First-principles data

wurtzite AlN (space group P63mc, no. 186), defect pair of Al-site Li and a H interstitial defect (Li_Al–H_i), charge +1, spin 1, about Cs symmetry, nucleus: N with 3 Al at 1.85 to 1.86 Å and 1 Li at 1.90 Å, 3.37 Å from the atom with the most spin by r2SCAN on HSE06 geometries (remark: the ground state is unsure) => quadrupolar coupling constant CQ for nitrogen-14 -0.19 MHz, Voronoi atomic spin population ρ 0.097 electrons
wurtzite GaN, defect pair of N-site F and Ga-site Mn (F_N–Mn_Ga), charge -1, spin 5/2, about C1 symmetry, nucleus: Mn with 3 N at 2.04 to 2.09 Å and 1 F at 2.09 Å, part of the defect and with the most spin by r2SCAN on HSE06 geometries => Voronoi atomic spin population ρ 4.470 electrons
cubic O3Y2, defect pair of O-site N and a H interstitial defect (N_O–H_i), charge -1, spin 1/2, about C1 symmetry, nucleus: H with 1 N at 1.03 Å and 3 Y at 2.37 to 2.53 Å, part of the defect, 2.53 Å from the atom with the most spin by DFT-HSE06 (remark: this charge is never the stable one) => isotropic component of the ¹H hyperfine tensor -0.39 MHz, axial component b of the ¹H hyperfine tensor (with A∥ = a + 2b) 0.90 MHz, Voronoi atomic spin population ρ 0.002 electrons
hydroxylated (101) surface of α-cristobalite SiO2, 4.9 OH nm⁻², all single silanols, reaction O-Mn(iPr-amd)* + H2 → O-MnH* + HiPr-amd (co-reactant's ligand exchange; following O-H* + Mn(iPr-amd)2 → O-Mn(iPr-amd)* + HiPr-amd; the grafted Mn is bonded to one O and one OH of the surface; iPr-amd = N,N'-diisopropylacetamidinato), A = 1.63 nm² per surface cell by rev-vdW-DF2//r2SCAN+rVV10 (remark: not checked against measurements) => energy of adsorption before reaction, with negative values for bound states -0.05 eV, net reaction energy including product desorption, from separated reactants to separated products 1.46 eV, reaction energy ΔE, separated reactants → adsorbed products (before desorption) 0.06 eV, energy cost of desorbing the gaseous product from the surface 1.40 eV
amorphous-phase ZrSiO4, reaction Si-O + H2 → Si-H + H-O of one molecule with one Si-O bond, for cleavage of one typical Si–O bond of length 1.67 Å, Si center bound to 4 O, departing O bound to 1 Si and 2 Zr, angles at O of 126° and 129° to the bond by r2SCAN+rVV10 (remark: not checked against measurements; a learned potential made the glass; the search is unsure in glasses with a metal) => energy of the pre-reaction complex relative to the gas-phase molecule and the bare glass 0.12 eV
gas-phase ion-pair formation e⁻ + TiCl3(dmp) → TiCl3⁻ + dmp⁺ (rearranged) + e⁻, dmp: 3-dimethylaminopropyl by r2SCAN-D4//ωB97X-D3(BJ) (remark: not checked against measurements) => thermodynamic threshold energy at 0 K 6.06 eV
clean (100)-oriented TiN surface, Si atom (in H6NSi2; bonded to 3 H and N; one of 2 alike) of the adsorbed product of the step SiH3(NSi2H6) → SiH3* + NSi2H6*, coverage = 0.86/nm2 by r2SCAN ΔSCF on r2SCAN+rVV10 geometries (remark: its lab check passed, but had no case like this; the program warned about the relaxation's electronic state; the product may have lower forms) => BE(Si 2p3/2) relative to the Fermi edge with single-line experimental calibration 101.75 eV
amorphous oxide with a metal composition of In:Ga:Zn = 5:1:3, O atom (bonded to 3 In and 1 Zn; 3.05 Å from the defect) at interstitial H (charge -1; as a hydroxyl; nearest metals Zn at 2.6 Å, Zn at 2.6 Å, In at 2.6 Å, In at 2.6 Å and Ga at 2.7 Å) by LAK on r2SCAN geometries (remark: such values missed their lab check; a learned potential made the glass; metals trap two of the electrons, and in HSE06 such forms are almost never as stable as charge +1; includes a lasting rearrangement of the glass) => ¹⁷O QCC (C_Q) -1.96 MHz